Ag₂GaSnSe₄ (space group I-4), neutral Ga on the Sn site (GaSn), calculated in a cell of 40 atoms
functional: HSE06 hybrid DFT
density of states within about 0.4 eV of the Fermi level: 0.246 states/eV per atom

YCo₄Ni₈ (space group C2/m), neutral Ni vacancy defect (VNi) (10-fold site), 26-atom supercell, referenced to the pure elements
functional: GGA-PBEsol
formation energy: 1.42 eV

CsKAgSb (space group P2₁/m)
functional: GGA-PBEsol
computed widest gap near the Fermi level: 1.023 eV
computed gap between filled and empty levels: 1.023 eV

L12 TiRh₃, Zn incorporated on the Rh sublattice (ZnRh), 1 out of 24
functional: PET-OMat-S (machine-learned potential)
substitution energy: -0.02 eV